First-principles data

When the gas-phase reaction SiH(NMe2)3 → SiH2(NMe2)2 + MeN=CH2 is calculated with transition-state theory on PBE0-D3(BJ) (remark: not checked against measurements), the lg(k∞/s⁻¹) at T = 200 °C is -20.8, the lg(k∞/s⁻¹) at T = 300 °C is -14.8 and the lg(k∞/s⁻¹) at T = 400 °C is -10.7. We ran transition-state theory on PBE0-D3(BJ) on the gas-phase reaction GeMe3(OtBu) → GeMe3(OH) + Me2C=CH2 (remark: not checked against measurements) and found that its lg(k∞/s⁻¹) at T = 200 °C is -12.4, its lg(k∞/s⁻¹) at T = 300 °C is -7.8 and its lg(k∞/s⁻¹) at T = 400 °C is -4.6.